DFT results

beta-silicon nitride, (C<sub>N</sub>–O<sub>i</sub>) defect complex, charge +2, spin 1/2, on the N site with 3 Si at a mean 1.73 Å, about C1 symmetry, nucleus: N with 1 C at 1.46 Å and 3 Si at 1.92 to 1.94 Å, 1.46 Å from the atom with the most spin / HSE / nitrogen-14 hyperfine interaction tensor eigenvalue closest to zero: 1.59 MHz / nitrogen-14 hyperfine interaction tensor eigenvalue with the middle absolute value: -4.77 MHz / largest-magnitude principal component of the nitrogen-14 hyperfine interaction: -5.51 MHz / core polarisation term of the ¹⁴N isotropic HFCC: -0.68 MHz
wurtzite gallium(III) nitride, (V<sub>Ga</sub>–H<sub>i</sub>) defect complex, charge -1, spin 1/2, about C1 symmetry, nucleus: N with 4 Ga at 1.95 to 1.96 Å, 2.98 Å from the atom with the most spin, the higher in isotropic coupling's size of 2 such / HSE / nitrogen-14 hyperfine interaction tensor eigenvalue closest to zero: 2.55 MHz / nitrogen-14 hyperfine interaction tensor eigenvalue with the middle absolute value: 2.55 MHz / largest-magnitude principal component of the nitrogen-14 hyperfine interaction: 9.20 MHz / core polarisation term of the ¹⁴N isotropic HFCC: -2.11 MHz
wurtzite aluminum nitride, point defect C<sub>N</sub>, charge +2, spin 1/2, about Cs symmetry, nucleus: N with 4 Al at 1.84 to 1.91 Å, 3.16 Å from the atom with the most spin, mean of 2 alike / HSE (remark: this charge is never the stable one; the ground state is unsure) / nitrogen-14 hyperfine interaction tensor eigenvalue closest to zero: 3.46 MHz / nitrogen-14 hyperfine interaction tensor eigenvalue with the middle absolute value: 3.48 MHz / largest-magnitude principal component of the nitrogen-14 hyperfine interaction: 10.4 MHz / core polarisation term of the ¹⁴N isotropic HFCC: -2.17 MHz
sinoite (disilicon dinitride oxide), point defect N<sub>O</sub>, charge +1, spin 1, about Cs symmetry, nucleus: N with 3 Si at 1.69 to 1.74 Å, 2.73 Å from the atom with the most spin, mean of 2 alike / HSE (remark: HSE06, which gave the structure, may spread the hole too far) / nitrogen-14 hyperfine interaction tensor eigenvalue closest to zero: 1.27 MHz / nitrogen-14 hyperfine interaction tensor eigenvalue with the middle absolute value: 1.32 MHz / largest-magnitude principal component of the nitrogen-14 hyperfine interaction: 8.67 MHz / core polarisation term of the ¹⁴N isotropic HFCC: -2.29 MHz